Formula & Space group & Functional & Median ħω of optical transitions [eV] \\
\hline
Mg3ZnCd2S4Se2 & P1 & SCAN0 & 8.281 \\